Simulation summary

Compound & Case & Method & Remark & Impurity segregation energy at the most favourable site with respect to a substitutional lattice site in bulk Al3Sc (negative = exothermic) [eV] \\
\hline
Cu-for-Sc substitution at the CSL interface of Al3Sc(111) and WC-type TaN(0001) (Ta-terminated) & one solute per 0.87 nm² of interface, lattice-matched at 1:4 surface cells with a 0° twist, mismatch strain of -1.6% and -1.6% taken up by TaN & r2SCAN meta-GGA & not checked against measurements; an idealized interface, with no sites tried inside the TaN & -0.62 \\